Task: estimate the r2SCAN on r2SCAN+rVV10 geometries result for a surface W atom (bonded to 10 W, and to N of the adsorbate; level with the adsorbate-free surface's top heavy atom; one of 3 alike) beside the adsorbed product of the step NMe2* → NMe* + CH3* (earlier: NMe2 is adsorbed alone) on adsorbate-free W(110) (surface concentration Γ = 0.88 nm⁻²) (remark: the product may have lower forms).
Answer: Bader charge of W (ground state) 0.27 e, Bader charge of W (with the core hole, counting its charge) -0.30 e and range of the initial-state W 4f7/2 shifts over the like atoms (highest less lowest) 0.16 eV